First-principles data

Rb3K2AgSb2 (rubidium potassium silver antimonide) in R-3m, (11-20)-oriented surface, thickness t = 9.1 Å by AM05 => valence band maximum below the vacuum level 1.99 eV